## LaScAs (I4/mmm, no. 139)
r²SCAN+rVV10 results
density ρ: 5.76 g/cm³
crystal binding energy relative to isolated atoms: 5.03 eV atom⁻¹

## beta-KBiP2Se6
r²SCAN+rVV10 results
density ρ: 4.82 g/cm³
energy relative to competing phases: -28 meV atom⁻¹
crystal binding energy relative to isolated atoms: 3.17 eV atom⁻¹

## WTeSe (R3m, no. 160)
rev-vdW-DF2 results
density ρ: 9.37 g/cm³
energy relative to competing phases: 46 meV atom⁻¹

## wurtzite beryllium oxide (P63mc, no. 186)
r2SCAN meta-GGA results
density ρ: 3.03 g/cm³
energy relative to competing phases: -2964 meV atom⁻¹
crystal binding energy relative to isolated atoms: 6.30 eV atom⁻¹
observed: density = 3 g/cm³ (fiber), cohesive energy = 283 kcal/mol (four-coordinate structure)

## Ru2SiTe4 (Fd-3m, no. 227)
r2SCAN meta-GGA results
density ρ: 6.95 g/cm³
energy relative to competing phases: 351 meV atom⁻¹
crystal binding energy relative to isolated atoms: 3.79 eV atom⁻¹
electronic density of states at the Fermi level N(EF): 0.62 per eV per atom

## Cr(SO4)(OH) (C2/c, no. 15)
DFT (PBE) results
density ρ: 3.13 g/cm³
energy relative to competing phases: 0 meV atom⁻¹
crystal binding energy relative to isolated atoms: 4.58 eV atom⁻¹

## V2Mo3Zn8Al7 (I4/mmm)
r2SCAN meta-GGA results
density ρ: 6.41 g/cm³
energy relative to competing phases: 30 meV atom⁻¹
crystal binding energy relative to isolated atoms: 3.37 eV atom⁻¹
electronic density of states at the Fermi level N(EF): 0.20 per eV per atom

## Au2MoO4 (I41/amd, no. 141)
DFT (PBE) results
density ρ: 6.20 g/cm³
energy relative to competing phases: 84 meV atom⁻¹
crystal binding energy relative to isolated atoms: 4.60 eV atom⁻¹

## Rb2ScGaCl6 (Fm-3m)
r²SCAN+rVV10 results
density ρ: 2.81 g/cm³
energy relative to competing phases: 84 meV atom⁻¹
crystal binding energy relative to isolated atoms: 3.78 eV atom⁻¹

## Cs2AgAu (Fm-3m, no. 225)
r²SCAN+rVV10 results
density ρ: 6.14 g/cm³
energy relative to competing phases: 85 meV atom⁻¹
crystal binding energy relative to isolated atoms: 2.22 eV atom⁻¹

## Rb2PtI2Br4 (I4/mmm, no. 139)
r²SCAN+rVV10 results
density ρ: 5.15 g/cm³
energy relative to competing phases: 9 meV atom⁻¹
crystal binding energy relative to isolated atoms: 2.93 eV atom⁻¹

## VMn4CoAl2 (R3m)
r2SCAN meta-GGA results
density ρ: 6.09 g/cm³
crystal binding energy relative to isolated atoms: 3.98 eV atom⁻¹
electronic density of states at the Fermi level N(EF): 0.44 per eV per atom

## Ba2LuUO6 (Fm-3m, no. 225)
r2SCAN meta-GGA results
density ρ: 8.00 g/cm³
energy relative to competing phases: -82 meV atom⁻¹
crystal binding energy relative to isolated atoms: 6.66 eV atom⁻¹

## K3Cu2AuTe3 (P63/mmc)
DFT (PBE) results
density ρ: 4.91 g/cm³
energy relative to competing phases: 21 meV atom⁻¹
crystal binding energy relative to isolated atoms: 2.82 eV atom⁻¹
electronic density of states at the Fermi level N(EF): 0.01 per eV per atom

## ordered Sn0.5Ge0.5Se (Pmc21, no. 26)
r²SCAN+rVV10 results
density ρ: 5.73 g/cm³
energy relative to competing phases: 21 meV atom⁻¹
crystal binding energy relative to isolated atoms: 3.57 eV atom⁻¹

## Ca2CuZn2P3 (P63/mmc, no. 194)
DFT (PBE) results
density ρ: 4.00 g/cm³
energy relative to competing phases: -1 meV atom⁻¹
crystal binding energy relative to isolated atoms: 3.28 eV atom⁻¹

## RbK2Mn2F7 (I4/mmm, no. 139)
r²SCAN+U results
density ρ: 3.52 g/cm³
energy relative to competing phases: 0 meV atom⁻¹

## TlNiCl3 (Pm-3m)
r²SCAN+U+rVV10 results
density ρ: 5.53 g/cm³
energy relative to competing phases: 34 meV atom⁻¹

## CsFeSe2 (Ima2, no. 46)
r2SCAN meta-GGA results
density ρ: 4.46 g/cm³
energy relative to competing phases: 100 meV atom⁻¹
crystal binding energy relative to isolated atoms: 3.49 eV atom⁻¹

## Os2Si3 (P-4c2)
r2SCAN meta-GGA results
density ρ: 11.01 g/cm³
energy relative to competing phases: 36 meV atom⁻¹
crystal binding energy relative to isolated atoms: 6.46 eV atom⁻¹
observed: Os2Si3 (orthorhombic, Pbcn): density = 11.15 g/cm³ (X-ray density)

## ScPt2Al (Fm-3m, no. 225)
DFT (PBE) results
density ρ: 11.74 g/cm³
energy relative to competing phases: 18 meV atom⁻¹
crystal binding energy relative to isolated atoms: 5.77 eV atom⁻¹
electronic density of states at the Fermi level N(EF): 0.46 per eV per atom

## CsRb2TaTe5 (P1)
r²SCAN+rVV10 results
density ρ: 5.52 g/cm³
energy relative to competing phases: 31 meV atom⁻¹
crystal binding energy relative to isolated atoms: 3.45 eV atom⁻¹
electronic density of states at the Fermi level N(EF): 0.38 per eV per atom

## NiIrBe (I4mm, no. 107)
r2SCAN meta-GGA results
density ρ: 13.32 g/cm³
energy relative to competing phases: 146 meV atom⁻¹
crystal binding energy relative to isolated atoms: 5.45 eV atom⁻¹
electronic density of states at the Fermi level N(EF): 0.95 per eV per atom

## YFe3Pt2 (P6/mmm, no. 191)
DFT (PBE) results
density ρ: 10.95 g/cm³
crystal binding energy relative to isolated atoms: 5.42 eV atom⁻¹
electronic density of states at the Fermi level N(EF): 1.06 per eV per atom